Within r²SCAN, orthorhombic Sr₅Ga₂N₄ (Cmce, no. 64) is found to have a vibrational free energy (50 K) of 40 meV/atom, a vibrational free energy (100 K) of 37 meV/atom, a vibrational free energy (200 K) of 20 meV/atom, a vibrational free energy (298 K) of -7 meV/atom, a vibrational free energy (600 K) of -130 meV/atom and a vibrational free energy (1000 K) of -351 meV/atom. MgZrTeO6 (P-31c) was studied in r²SCAN, where its vibrational free energy (50 K) equals 72 meV/atom, its vibrational free energy (100 K) equals 70 meV/atom, its vibrational free energy (200 K) equals 63 meV/atom, its vibrational free energy (298 K) equals 48 meV/atom, its vibrational free energy (600 K) equals -32 meV/atom and its vibrational free energy (1000 K) equals -192 meV/atom. Within r²SCAN, monoclinic Sr₂YbNbO₆ (P2₁/c, no. 14) (at a temperature of 300 K) is found to have a cubic forces at classical thermal displacements percent of harmonic of 16, a four phonon percent of heat carrying phonons scattering of 9 and a tunnelling percent of conductivity of 15. tetragonal AgCuAl₂S₄ (I4̄2m, no. 121) was studied in r²SCAN, where its static dielectric constant equals 7.8. Within HSE06 + spin-orbit coupling, n-type carriers in tetragonal CsGa₃ (I4̄m2, no. 119) is found to have a Seebeck coefficient at 600 K (doping 1e+18 per cm³) of -99 μV/K, a Seebeck coefficient at 600 K (doping 1e+19 per cm³) of -334 μV/K, a Seebeck coefficient at 600 K (doping 1e+20 per cm³) of -175 μV/K and a Seebeck coefficient at 600 K (doping 1e+21 per cm³) of -66 μV/K. orthorhombic BiIn₂IrO₈ (Cmmm, no. 65) was studied in r²SCAN (remark: without LO-TO splitting), where its highest zone-center phonon equals 750 cm-1. Within r2SCAN+rVV10, orthorhombic platinum disulfide (Pbca, no. 61) (remark: has imaginary modes) is found to have a highest phonon frequency of 464 cm-1. rhombohedral Ca₃NiMnO₆ (R3̄c, no. 167) (at a temperature of 600 K) was studied in r2SCAN+U, where its frequency below which heat is carried in 100 nm grains (50%) equals 94 cm-1 and its frequency below which heat is carried in 100 nm grains (90%) equals 326 cm-1. orthorhombic BaYCuSe₃ (Cmcm, no. 63) (at a temperature of 300 K) was studied in r2SCAN+rVV10, where its lattice thermal conductivity within one 100 nm grain (a) equals 2.5 W/(m K), its lattice thermal conductivity within one 100 nm grain (b) equals 1.0 W/(m K) and its lattice thermal conductivity within one 100 nm grain (c) equals 1.6 W/(m K). Within r²SCAN, Sr3CdPtO6 (R-3c) (at 600 K) is found to have a lattice thermal conductivity (a) of 2.0 W/(m K), a lattice thermal conductivity (b) of 2.0 W/(m K) and a lattice thermal conductivity (c) of 3.0 W/(m K). Within r2SCAN + spin-orbit coupling, n-type carriers in monoclinic lithium yttrium tungstate (P2/c, no. 13) (remark: The electrons are so heavy that they may hop rather than move in bands, which the calculation assumes) is found to have a highest power factor over relaxation time (300 K) of 9.1 ×10¹⁰ W/(m K² s), a highest power factor over relaxation time (600 K) of 14 ×10¹⁰ W/(m K² s) and a highest power factor over relaxation time (900 K) of 14 ×10¹⁰ W/(m K² s). P-type carriers in trigonal samarium trihydride (P3̄c1, no. 165) was studied in HSE06, where its Seebeck coefficient at 900 K (doping 1e+18 per cm³) equals 127 μV/K, its Seebeck coefficient at 900 K (doping 1e+19 per cm³) equals 274 μV/K and its Seebeck coefficient at 900 K (doping 1e+20 per cm³) equals 125 μV/K. Within HSE06 + spin-orbit coupling, electrons in Ge5TeSe4 (C2/m) is found to have a Seebeck coefficient at 900 K (doping 1e+18 per cm³) of 53 μV/K, a Seebeck coefficient at 900 K (doping 1e+19 per cm³) of -271 μV/K, a Seebeck coefficient at 900 K (doping 1e+20 per cm³) of -270 μV/K and a Seebeck coefficient at 900 K (doping 1e+21 per cm³) of -138 μV/K. rhombohedral Zn₃InAlSe₆ (R3, no. 146) was studied in r2SCAN+rVV10 and r2SCAN, where its strongest infrared line equals 363 cm-1, its strongest infrared line's intensity equals 593 km/mol, its total infrared intensity equals 2284 km/mol and its highest polar longitudinal frequency equals 377 cm-1. Within r2SCAN + spin-orbit coupling, p-type carriers in LiNbO3-type magnesium titanate is found to have a highest power factor over relaxation time (300 K) of 17 ×10¹⁰ W/(m K² s), a highest power factor over relaxation time (600 K) of 34 ×10¹⁰ W/(m K² s) and a highest power factor over relaxation time (900 K) of 37 ×10¹⁰ W/(m K² s). Holes in Rb2AgPS4 (P-1) was studied in r2SCAN + spin-orbit coupling, where its Seebeck coefficient at 600 K (doping 1e+18 per cm³) equals 746 μV/K, its Seebeck coefficient at 600 K (doping 1e+19 per cm³) equals 548 μV/K, its Seebeck coefficient at 600 K (doping 1e+20 per cm³) equals 350 μV/K and its Seebeck coefficient at 600 K (doping 1e+21 per cm³) equals 155 μV/K.